Simulation summary

ZnPdRh$_{2}$Sc$_{4}$ (R$\bar{3}$m), Ta on the Sc site ($\mathrm{Ta_{Sc}}$) (next to 1 Pd, 4 Rh and 3 Zn), site fraction 1/16 / r2SCAN / DOS within ~0.4 eV of E$_{F}$ 0.593 states/eV per atom
Nb$_{3}$CN$_{2}$ (P$\bar{6}$m2), neutral C vacancy ($\mathrm{V_{C}}$), 48-site supercell / HSE06 / DOS within ~0.4 eV of E$_{F}$ 0.300 states/eV per atom
Sc4AuGa3 (Pmm2) / PBEsol / DOS within ~0.4 eV of E$_{F}$ 0.816 states/eV per atom
Ga$_{4}$Mg$_{6}$Ba (P$\bar{6}$m2), neutral Ga vacancy ($\mathrm{V_{Ga}}$) (8-fold site), 33-site supercell / rev-vdW-DF2 / DOS within ~0.4 eV of E$_{F}$ 0.327 states/eV per atom
RuO2 (P42/mnm), P substituting for Ru, 25% P / SOGGA / DOS within ~0.4 eV of E$_{F}$ 0.347 states/eV per atom
Rb<sub>2</sub>KPdF<sub>6</sub> (I4/m), neutral K-on-Rb antisite, 30-atom cell / r²SCAN+SOC / DOS within ~0.4 eV of E$_{F}$ 0.286 states/eV per atom
TiHf2TaSe8 (P2/m), Bi substituting for Hf (site 1 of 2), 1 in 4 / LDA / DOS within ~0.4 eV of E$_{F}$ 0.501 states/eV per atom
Ba$_{2}$C$_{2}$Br (C2/c) / SCAN (remark: doubtful: the average over energy may be far from the value at the Fermi level itself, and can even change the other way) / DOS within ~0.4 eV of E$_{F}$ 0.366 states/eV per atom